First-principles data

HSE06-D3//r2SCAN+rVV10 run on GaAs(110) with one OH on each top Ga and one H on each top As, with adsorbed NH2, adsorbed as the whole molecule, 0.74 per square nanometre (remark: not checked against measurements; the surface is metastable, as it has a lower form; at best metastable, as a reacted form is lower in r2SCAN+rVV10; a bond of the surface opens) finished: adsorption energy (negative if bound) = -1.01 eV